Simulation summary

At the r2SCAN level, Sr2CAs2ClBr in Cm (remark: without LO-TO splitting) shows a highest zone-center phonon of 1119 cm-1.

At the GFN1-xTB (tight binding) level, Pb₄SnTe₅ in R-3m (remark: without LO-TO splitting) shows a highest zone-center phonon of 192 cm-1.